Crystal, System, Theory, Minimum Ag-Mo distance [Å], QTAIM (Bader) atomic charge of the Ag solute [e], Change in grain boundary normal expansion with respect to the clean boundary [Å]
Ag at the Σ13(431)[1̄11] symmetric tilt GB in bcc Mo, "substitutional (Mo replaced), solute loading 0.99 atoms per nm²", r2SCAN, 2.75, -0.46, 0.01